Simulation summary

We ran r²SCAN on PdIn on InAlP2(110) and found that its interfacial energy γ is 0.757 J m⁻².